Calculated properties

When the gas-phase reaction P(OH) → P + OH is calculated with a collision-limit estimate on ωB97M-V//PBE0-D3(BJ) (remark: not checked against measurements), the log10 of an upper bound on the high-pressure rate constant in s⁻¹ (200 °C) is -25.7, the log10 of an upper bound on the high-pressure rate constant in s⁻¹ (300 °C) is -18.5 and the log10 of an upper bound on the high-pressure rate constant in s⁻¹ (400 °C) is -13.5.
We ran a collision-limit estimate on r2SCAN-D4//PBE0-D3(BJ) on the gas-phase reaction [BH2(NH2)]2 → 2 BH2(NH2) (remark: not checked against measurements) and found that its log10 of an upper bound on the high-pressure rate constant in s⁻¹ (200 °C) is 11.7 and its log10 of an upper bound on the high-pressure rate constant in s⁻¹ (300 °C) is 13.0.
We ran a collision-limit estimate on ωB97M(2)//PBE0-D3(BJ) on the gas-phase reaction IrCp(C2Me2)(CO) → IrCp(C2Me2) + CO (C2Me2: 2-butyne) (remark: not checked against measurements) and found that its log10 of an upper bound on the high-pressure rate constant in s⁻¹ (200 °C) is 6.6, its log10 of an upper bound on the high-pressure rate constant in s⁻¹ (300 °C) is 8.6 and its log10 of an upper bound on the high-pressure rate constant in s⁻¹ (400 °C) is 9.9.
We ran a collision-limit estimate on ωB97M(2)//PBE0-D3(BJ) on the gas-phase reaction BMe2(SiH3) → BMe(SiH3) + Me (remark: not checked against measurements) and found that its log10 of an upper bound on the high-pressure rate constant in s⁻¹ (200 °C) is -28.7, its log10 of an upper bound on the high-pressure rate constant in s⁻¹ (300 °C) is -20.5 and its log10 of an upper bound on the high-pressure rate constant in s⁻¹ (400 °C) is -14.8.
We ran a collision-limit estimate on ωB97M(2)//PBE0-D3(BJ) on the gas-phase reaction P(NH2)3 → P(NH2)2 + NH2 (remark: not checked against measurements) and found that its log10 of an upper bound on the high-pressure rate constant in s⁻¹ (200 °C) is -19.8, its log10 of an upper bound on the high-pressure rate constant in s⁻¹ (300 °C) is -13.1 and its log10 of an upper bound on the high-pressure rate constant in s⁻¹ (400 °C) is -8.4.
We ran a collision-limit estimate on ωB97M(2)//PBE0-D3(BJ) on the gas-phase reaction B(OH)3 → B(OH)2 + OH (remark: not checked against measurements) and found that its log10 of an upper bound on the high-pressure rate constant in s⁻¹ (200 °C) is -49.2, its log10 of an upper bound on the high-pressure rate constant in s⁻¹ (300 °C) is -37.3 and its log10 of an upper bound on the high-pressure rate constant in s⁻¹ (400 °C) is -29.0.
We ran a collision-limit estimate on ωB97M(2)//PBE0-D3(BJ) on the gas-phase reaction CoCp(CO)2 → Co(CO)2 + Cp (remark: not checked against measurements; far from the other functionals) and found that its log10 of an upper bound on the high-pressure rate constant in s⁻¹ (200 °C) is -32.6, its log10 of an upper bound on the high-pressure rate constant in s⁻¹ (300 °C) is -23.5 and its log10 of an upper bound on the high-pressure rate constant in s⁻¹ (400 °C) is -17.1.
We ran a collision-limit estimate on ωB97M-V//PBE0-D3(BJ) on the gas-phase reaction V(vinyl)Cl3 → VCl3 + vinyl (remark: not checked against measurements; unsure, as CCSD(T) disagrees) and found that its log10 of an upper bound on the high-pressure rate constant in s⁻¹ (200 °C) is -2.3, its log10 of an upper bound on the high-pressure rate constant in s⁻¹ (300 °C) is 1.3 and its log10 of an upper bound on the high-pressure rate constant in s⁻¹ (400 °C) is 3.9.
We ran a collision-limit estimate on CCSD(T)//PBE0-D3(BJ) on the gas-phase reaction SiMe3(OEt) → SiMe3 + OEt (remark: not checked against measurements) and found that its log10 of an upper bound on the high-pressure rate constant in s⁻¹ (200 °C) is -35.1, its log10 of an upper bound on the high-pressure rate constant in s⁻¹ (300 °C) is -25.5 and its log10 of an upper bound on the high-pressure rate constant in s⁻¹ (400 °C) is -18.8.
We ran a collision-limit estimate on CCSD(T)//PBE0-D3(BJ) on the gas-phase reaction ZnHI → ZnI + H (remark: not checked against measurements) and found that its log10 of an upper bound on the high-pressure rate constant in s⁻¹ (200 °C) is -19.7, its log10 of an upper bound on the high-pressure rate constant in s⁻¹ (300 °C) is -13.3 and its log10 of an upper bound on the high-pressure rate constant in s⁻¹ (400 °C) is -8.9.
We ran a collision-limit estimate on ωB97M(2)//PBE0-D3(BJ) on the gas-phase reaction AlCl2(NEt2) → AlCl(NEt2) + Cl (remark: not checked against measurements) and found that its log10 of an upper bound on the high-pressure rate constant in s⁻¹ (200 °C) is -37.3, its log10 of an upper bound on the high-pressure rate constant in s⁻¹ (300 °C) is -27.8 and its log10 of an upper bound on the high-pressure rate constant in s⁻¹ (400 °C) is -21.1.
When the gas-phase reaction Ge(OiPr)2 → Ge(OiPr) + OiPr is calculated with a collision-limit estimate on PBE0-D3(BJ) (remark: not checked against measurements), the log10 of an upper bound on the high-pressure rate constant in s⁻¹ (200 °C) is -21.7, the log10 of an upper bound on the high-pressure rate constant in s⁻¹ (300 °C) is -14.5 and the log10 of an upper bound on the high-pressure rate constant in s⁻¹ (400 °C) is -9.4.
We ran a collision-limit estimate on ωB97M(2)//PBE0-D3(BJ) on the gas-phase reaction ZnCpCl → ZnCp + Cl (remark: not checked against measurements) and found that its log10 of an upper bound on the high-pressure rate constant in s⁻¹ (200 °C) is -29.8, its log10 of an upper bound on the high-pressure rate constant in s⁻¹ (300 °C) is -21.6 and its log10 of an upper bound on the high-pressure rate constant in s⁻¹ (400 °C) is -15.9.
We ran a collision-limit estimate on CCSD(T)//PBE0-D3(BJ) on the gas-phase reaction ZnH(SiH3) → ZnH + SiH3 (remark: not checked against measurements) and found that its log10 of an upper bound on the high-pressure rate constant in s⁻¹ (200 °C) is -15.0, its log10 of an upper bound on the high-pressure rate constant in s⁻¹ (300 °C) is -9.4 and its log10 of an upper bound on the high-pressure rate constant in s⁻¹ (400 °C) is -5.5.
When the gas-phase reaction AlF3(SMe2) → AlF3 + Me2S is calculated with a collision-limit estimate on CCSD(T)//PBE0-D3(BJ) (remark: not checked against measurements), the log10 of an upper bound on the high-pressure rate constant in s⁻¹ (200 °C) is 4.3, the log10 of an upper bound on the high-pressure rate constant in s⁻¹ (300 °C) is 6.6 and the log10 of an upper bound on the high-pressure rate constant in s⁻¹ (400 °C) is 8.2.
When the gas-phase reaction MgCpEt → MgCp + Et is calculated with a collision-limit estimate on CCSD(T)//PBE0-D3(BJ) (remark: not checked against measurements), the log10 of an upper bound on the high-pressure rate constant in s⁻¹ (200 °C) is -8.3, the log10 of an upper bound on the high-pressure rate constant in s⁻¹ (300 °C) is -3.6 and the log10 of an upper bound on the high-pressure rate constant in s⁻¹ (400 °C) is -0.3.